{"formula": "SrLa2Ta2N6", "sg": "I4/mmm", "case": "(001) facet, top layer half a plane of Sr, then 2 N", "xc": "r²SCAN", "remark": "The ionisation energy lies outside the usual range, so it may be wrong", "unoccupied surface-state depth (Ec − Ess) [eV]": 0.23, "azimuthally averaged tensile surface stress [N/m]": -0.3}
{"formula": "rocksalt SrTe", "case": "Te_i center, Δμ at the growth limit of lowest defect ΔHf", "xc": "r2SCAN+rVV10 with HSE06 band edges", "formation energy with the Fermi level at midgap [eV]": 2.12}
{"formula": "V2.5Mo2.5Si3", "sg": "I4/mcm", "case": "random solid solution", "xc": "r²SCAN", "ΔH_mix [meV/atom]": -20.9, "alloy interaction parameter [eV per shared site]": -0.134, "mass per unit volume [g cm⁻³]": 6.92, "relative excess volume V^E/V_Vegard [%]": 0.2}
{"formula": "HoB12", "sg": "Fm-3m", "case": "(110) facet, top layer HoB2, then 5 B and, on the other side, top layer 5 B, then 5 B", "xc": "r²SCAN", "average surface energy of the two slab faces [J/m²]": 3.00, "mean surface stress (fxx + fyy)/2 (tension positive) [N/m]": 1.7}
{"formula": "Ta2O5", "sg": "Cm", "case": "N_O center, 2a site, fractional coordinates 0.32, 0, 0.16, growth limit where the defect forms most readily", "xc": "r2SCAN with HSE06 band edges", "remark": "further charges may be stable", "ΔEf(q = +3) with the Fermi energy at the VBM [eV]": -2.79, "ΔEf(q = +2) with the Fermi energy at the VBM [eV]": -0.64, "ΔEf(q = +1) with the Fermi energy at the VBM [eV]": 0.81, "ΔEf(q = 0) with the Fermi energy at the VBM [eV]": 3.12, "ΔEf(q = -1) with the Fermi energy at the VBM [eV]": 4.83}
{"formula": "Cs3B6H12Se4Br", "sg": "P63mc", "case": "v_Se center, 2b site (1/3, 2/3, 0.28)", "xc": "r2SCAN with HSE06 band edges", "remark": "further charges may be stable", "ZPL energy for electron capture by the +1 charge state [eV]": 5.27, "E_rel (e⁻ capture at q = +1) [eV]": 1.10, "avg. phonon energy (e⁻ capture at q = +1) [meV]": 94, "classical barrier for nonradiative electron capture in the +1 charge state [eV]": 3.96, "Eem (radiative e⁻ capture, initial charge +1) [eV]": 4.17, "PL FWHM (300 K, electron capture, initial charge +1) [eV]": 0.78}
{"formula": "Ni2Ge", "sg": "Pnma", "case": "dilute B_Ge center", "xc": "r²SCAN", "solution energy E_sol at solute saturation [eV]": 0.81, "change in volume on solute incorporation [Å³ per solute atom]": -7.3}
{"formula": "MgCdSn2P4", "sg": "I-4", "case": "(110) facet, top layer CdSnP2, then MgSnP2, from the bulk band edges", "xc": "r2SCAN+rVV10", "VBM depth below vacuum [eV]": 5.6}